{"formula": "O3RuSr", "sg": "I4/mcm", "case": "+1% biaxial strain parallel to (110), zero out-of-plane strain", "xc": "PBEsol+DMFT", "maximum PM-phase persistent d-shell moment [μB]": 1.221, "maximum instantaneous local moment of a d shell [μB]": 1.859, "mass enhancement factor": 2.602}
{"formula": "LaPd3Si", "sg": "P4mm", "xc": "PBEsol+DMFT", "maximum PM-phase persistent d-shell moment [μB]": 0.020, "maximum instantaneous local moment of a d shell [μB]": 0.720, "mass enhancement factor": 1.014}
{"formula": "NbZrCN", "sg": "R3m", "case": "on the lattice of VZrCN", "xc": "PBEsol+DMFT", "maximum PM-phase persistent d-shell moment [μB]": 0.047, "maximum instantaneous local moment of a d shell [μB]": 1.635, "mass enhancement factor": 1.048}
{"formula": "MgZrRu4", "sg": "F-43m", "case": "+1% biaxial strain in the (001) plane", "xc": "PBEsol+DMFT", "maximum PM-phase persistent d-shell moment [μB]": 0.193, "maximum instantaneous local moment of a d shell [μB]": 1.553, "mass enhancement factor": 1.253}
{"formula": "Ba2RuZnN", "sg": "P4/mmm", "xc": "PBEsol+DMFT", "maximum PM-phase persistent d-shell moment [μB]": 0.045, "maximum instantaneous local moment of a d shell [μB]": 1.457, "mass enhancement factor": 1.072}
{"formula": "Al2Co4InMn", "sg": "Pmmm", "xc": "PBEsol+DMFT", "maximum PM-phase persistent d-shell moment [μB]": 3.200, "maximum instantaneous local moment of a d shell [μB]": 3.432}
{"formula": "Al3Mo4Pt", "sg": "Fmm2", "xc": "PBEsol+DMFT", "maximum PM-phase persistent d-shell moment [μB]": 0.121, "maximum instantaneous local moment of a d shell [μB]": 1.747, "mass enhancement factor": 1.099}
{"formula": "VOCl", "sg": "Pmmn", "xc": "PBEsol+DMFT", "maximum PM-phase persistent d-shell moment [μB]": 1.969, "maximum instantaneous local moment of a d shell [μB]": 2.170}
{"formula": "N2TiZn", "sg": "I-42d", "case": "+4.5% equibiaxial strain in (001)", "xc": "PBEsol+DMFT", "maximum PM-phase persistent d-shell moment [μB]": 0.000, "maximum instantaneous local moment of a d shell [μB]": 1.335}
{"formula": "MnPb", "sg": "P213", "xc": "PBEsol+DMFT", "maximum PM-phase persistent d-shell moment [μB]": 3.728, "maximum instantaneous local moment of a d shell [μB]": 3.820}
{"formula": "V2W", "sg": "I4/mmm", "xc": "PBEsol+DMFT", "maximum PM-phase persistent d-shell moment [μB]": 0.220, "maximum instantaneous local moment of a d shell [μB]": 1.848, "mass enhancement factor": 1.213}
{"formula": "K2O3Ti", "sg": "Imm2", "xc": "PBEsol+DMFT", "maximum PM-phase persistent d-shell moment [μB]": 0.000, "maximum instantaneous local moment of a d shell [μB]": 1.201}
{"formula": "CHf3N3Ti", "sg": "Pmm2", "xc": "PBEsol+DMFT", "maximum PM-phase persistent d-shell moment [μB]": 0.109, "maximum instantaneous local moment of a d shell [μB]": 1.456, "mass enhancement factor": 1.078}
{"formula": "BaCu3O4", "sg": "Cmmm", "case": "+4.5% uniaxial strain along [001]", "xc": "PBEsol+DMFT", "maximum PM-phase persistent d-shell moment [μB]": 0.458, "maximum instantaneous local moment of a d shell [μB]": 0.911, "mass enhancement factor": 3.223}
{"formula": "HfNTiZr2", "sg": "Pmmm", "xc": "PBEsol+DMFT", "maximum PM-phase persistent d-shell moment [μB]": 0.122, "maximum instantaneous local moment of a d shell [μB]": 1.546, "mass enhancement factor": 1.047}
{"formula": "FeLiO6SnZr", "sg": "R3", "xc": "PBEsol+DMFT", "remark": "not the ground state", "maximum PM-phase persistent d-shell moment [μB]": 4.711, "maximum instantaneous local moment of a d shell [μB]": 4.738}
{"formula": "Ag3Ni2", "sg": "R-3m", "xc": "PBEsol+DMFT", "maximum PM-phase persistent d-shell moment [μB]": 0.474, "maximum instantaneous local moment of a d shell [μB]": 1.018, "mass enhancement factor": 3.072}
{"formula": "Co6LuTi4Zr", "sg": "I4/mmm", "xc": "PBEsol+DMFT", "maximum PM-phase persistent d-shell moment [μB]": 0.476, "maximum instantaneous local moment of a d shell [μB]": 1.618, "mass enhancement factor": 1.662}
{"formula": "Ti2VCN2", "sg": "Cm", "xc": "PBEsol+DMFT", "maximum PM-phase persistent d-shell moment [μB]": 0.296, "maximum instantaneous local moment of a d shell [μB]": 1.735, "mass enhancement factor": 1.254}
{"formula": "O2Ti-II", "case": "+5.4% [001]/[100] shear strain", "xc": "PBEsol+DMFT", "maximum PM-phase persistent d-shell moment [μB]": 0.024, "maximum instantaneous local moment of a d shell [μB]": 1.157}
{"formula": "ε-OTi", "case": "+4.5% equibiaxial strain in (0001)", "xc": "PBEsol+DMFT", "maximum PM-phase persistent d-shell moment [μB]": 0.076, "maximum instantaneous local moment of a d shell [μB]": 1.479, "mass enhancement factor": 1.248}
{"formula": "N2VZr", "sg": "Pmma", "case": "using the ZrTiN2 cell parameters", "xc": "PBEsol+DMFT", "maximum PM-phase persistent d-shell moment [μB]": 0.859, "maximum instantaneous local moment of a d shell [μB]": 1.902, "mass enhancement factor": 2.114}
{"formula": "TiNb2V", "sg": "F-43m", "xc": "PBEsol+DMFT", "maximum PM-phase persistent d-shell moment [μB]": 0.930, "maximum instantaneous local moment of a d shell [μB]": 2.122, "mass enhancement factor": 1.443}
{"formula": "GeSi5Ta2Ti", "sg": "C2", "xc": "PBEsol+DMFT", "maximum PM-phase persistent d-shell moment [μB]": 0.063, "maximum instantaneous local moment of a d shell [μB]": 1.629, "mass enhancement factor": 1.035}
{"formula": "CNNb4P2", "sg": "P-3m1", "xc": "PBEsol+DMFT", "maximum PM-phase persistent d-shell moment [μB]": 0.101, "maximum instantaneous local moment of a d shell [μB]": 1.687, "mass enhancement factor": 1.078}
{"formula": "C4Nb2SiTi", "sg": "P3m1", "case": "+0.8% uniaxial deformation along [11-20]", "xc": "PBEsol+DMFT", "maximum PM-phase persistent d-shell moment [μB]": 0.078, "maximum instantaneous local moment of a d shell [μB]": 1.634, "mass enhancement factor": 1.079}
{"formula": "TaVGe", "sg": "P4/nmm", "xc": "PBEsol+DMFT", "maximum PM-phase persistent d-shell moment [μB]": 0.128, "maximum instantaneous local moment of a d shell [μB]": 1.805, "mass enhancement factor": 1.125}
{"formula": "Hf3P4V", "sg": "P3m1", "case": "using the Hf3TiP4 cell parameters", "xc": "PBEsol+DMFT", "maximum PM-phase persistent d-shell moment [μB]": 1.145, "maximum instantaneous local moment of a d shell [μB]": 2.164, "mass enhancement factor": 1.889}
{"formula": "FeNi4", "sg": "Immm", "case": "+1.5% equibiaxial strain in (100)", "xc": "PBEsol+DMFT", "maximum PM-phase persistent d-shell moment [μB]": 2.433, "maximum instantaneous local moment of a d shell [μB]": 2.706}
{"formula": "BeMn2O3", "sg": "Imm2", "case": "using the BeZn2O3 cell parameters", "xc": "PBEsol+DMFT", "maximum PM-phase persistent d-shell moment [μB]": 4.760, "maximum instantaneous local moment of a d shell [μB]": 4.785}
{"formula": "K2NiO2S2Sr2", "sg": "I4/mmm", "xc": "PBEsol+DMFT", "maximum PM-phase persistent d-shell moment [μB]": 1.874, "maximum instantaneous local moment of a d shell [μB]": 1.909}
{"formula": "Ru", "sg": "R-3m", "xc": "PBEsol+DMFT", "maximum PM-phase persistent d-shell moment [μB]": 0.109, "maximum instantaneous local moment of a d shell [μB]": 1.588, "mass enhancement factor": 1.189}